DFT results

Formula & Case & Functional & Remark & Result \\
\hline
isolated slab with 4 metal-atom layers built from bulk ferroelectric Pca21 Hf0.5Zr0.5O2 in the (100) orientation & polar along c, Hf and Zr ordered in alternate layers, after adsorption of 2 H2O on each face of the 26 Å² cell & r2SCAN+rVV10 & not checked against measurements & average bond length d_avg of O coordinated to 2 metal atoms at the surface with negative polarization charge 2.01 Å; mean Bader charge on O atoms coordinated to 2 cations on the negatively poled surface -1.26 e; average bond length d_avg of O coordinated to 3 metal atoms at the surface with negative polarization charge 2.13 Å; mean Bader charge on O atoms coordinated to 3 cations on the negatively poled surface -1.34 e; avg. OH–cation bond length (CN 2, negative polar face) 2.20 Å; mean Bader charge of μ_2-OH on the face at the negative end of the polarization -0.70 e \\
slab model of the antipolar orthorhombic Pbca HfO2 (100) surface (free-standing, 7 cation layers) & orientation given in the axes of a 10.0 × 5.2 × 5.0 Å cell, both faces clean & r2SCAN+rVV10 & not checked against measurements & average M–O_2c bond length at the lower-vacuum-level surface 2.02 Å; Bader charge averaged over O sites bound to 2 cations on the face of lower vacuum level -1.28 e; average M–O_3c bond length at the lower-vacuum-level surface 2.07 Å; Bader charge averaged over O sites bound to 3 cations on the face of lower vacuum level -1.29 e \\
unsupported 6-cation-layer ZrO2 (-111) slab cleaved from the monoclinic P21/c phase & clean surface, 2×1 supercell & r2SCAN+rVV10 & not checked against measurements & mean cation–O bond length for 2-coordinate O at the surface 1.98 Å; mean Bader charge of 2-coordinate oxygen at the surface -1.21 e; mean cation–O bond length for 3-coordinate O at the surface 2.15 Å; mean Bader charge of 3-coordinate oxygen at the surface -1.34 e; mean cation–O bond length for 4-coordinate O at the surface 2.20 Å; mean Bader charge of 4-coordinate oxygen at the surface -1.36 e \\
unsupported (101) thin film of I41/amd anatase TiO2 with a thickness of 4 metal-atom layers & 2×1 surface unit cell, area 39 Å², H2O adsorbed on both sides, 4 on each & r2SCAN+rVV10 & not checked against measurements & mean cation–O bond length for 2-coordinate O at the surface 1.88 Å; mean Bader charge of 2-coordinate oxygen at the surface -1.15 e; mean cation–O bond length for 3-coordinate O at the surface 1.96 Å; mean Bader charge of 3-coordinate oxygen at the surface -1.19 e; mean net charge (Bader) on surface H2O with no bonded cation neighbours 0.01 e; average bond length d_avg between surface H2O and its 1 coordinating cation 2.17 Å \\